rev-vdW-DF2 run on CH2CHCH adsorbed on Ru(0001) finished: d_min(C–Ru), adsorbate C to surface Ru = 2.05 Å, d_min(H–Ru), adsorbate H to surface Ru = 1.95 Å, longest C-H bond length in the adsorbate = 1.15 Å, d_max(C-C) within the adsorbate = 1.45 Å